Simulation summary

1. gas-phase reaction TaI → Ta + I: CCSD(T)//PBE0-D3(BJ) (remark: spin-orbit coupling is treated only roughly; a ground state's spin is unsure) bond dissociation enthalpy at 298 K 251.4 kJ/mol
2. zinc-blende SiGe, manganese interstitial, an ordered alloy, net spin 4 μB at charge +1 and 3 μB at charge 0: HISS (remark: the spin is unsure; one charge would lose its carrier to a band; such values missed their lab check) relaxation energy (charge +1, from the geometry of charge 0) 0.10 eV, Huang Rhys factor (charge +1, from the geometry of charge 0) 5.3, effective phonon energy (charge +1, along the +1/0 configuration coordinate) 18 meV, effective phonon energy (charge 0, along the +1/0 configuration coordinate) 18 meV, emission width at 0 K (hole capture at charge 0) 0.09 eV